DFT results

Ta2Sn3Se10 (space group P-1), neutral Se-on-Sn antisite (site 2 of 2), 30-atom cell; r²SCAN+D3(BJ); mean density of states in a window of roughly ±0.4 eV centred on EF 0.227 states/eV per atom
TiIrGe (space group P-62c), neutral v_Ir center (10-fold site), calculated in a cell of 36 atoms; HSE06; mean density of states in a window of roughly ±0.4 eV centred on EF 0.246 states/eV per atom
NbNi2 (space group Fd-3m), Mn_Ni center, 1-in-16 replacement; HSEsol; mean density of states in a window of roughly ±0.4 eV centred on EF 0.646 states/eV per atom; near-EF spin polarization 5.99 %; net spin magnetisation per cell 16.93 μ_B; highest spin moment of any atom 3.553 μ_B
Y2PdGa (space group Fm-3m), neutral v_Pd center, calculated in a cell of 32 atoms; HSE06; mean density of states in a window of roughly ±0.4 eV centred on EF 0.482 states/eV per atom